Calculated properties

Task: estimate the r²SCAN result for Ni<sub>3</sub>La<sub>4</sub>Ca<sub>2</sub>N<sub>6</sub> (space group I4mm).
Answer: theoretical density 5.93 g/cm3, signed distance to the hull of all other phases (positive above) 20 meV per atom and cohesive energy per atom 5.28 eV atom⁻¹